DFT results

Rh$_{2}$PdAl (P4/mmm, No. 123) (on the lattice of Rh2CuAl) was studied in PBEsol+SOC, where its electronic density of states near the Fermi level (within about 0.2 eV) equals 0.876 states/eV per atom.
Within vdW-DF3-opt1, AuAlS$_{2}$ (Pccm, No. 49) is found to have a V/N of 22 Å³/atom.
AgAu$_{2}$TeSe$_{3}$I (Cm, No. 8) (+3% uniaxial strain along [001]) was studied in GGA-PBEsol, where its V/N equals 27 Å³/atom.
Within r²SCAN, LaPt$_{2}$Al$_{2}$B (P4/mmm, No. 123) is found to have a theoretical density of 9.329 g/cc, an average distance from each atom to its closest neighbor of 2.426 Å, an a-axis lattice constant of 4.335 Å, a cell length c of 5.626 Å and a mean bond length between the Pt site and its 2 nearest neighbours of 2.167 Å.